Simulation summary

We ran rev-vdW-DF2 on SiH3OH(ads) on Mo(321) (remark: some starts fell apart, so it may be short-lived) and found that its nearest surface Mo distance from adsorbate O is 2.24 Å, its nearest surface Mo distance from adsorbate Si is 2.52 Å, its nearest surface Mo distance from adsorbate H is 1.82 Å, its O-H bond length of the adsorbed species is 0.98 Å, its O-Si bond length of the adsorbed species is 1.79 Å and its largest Si-H bond length inside the adsorbate is 1.76 Å.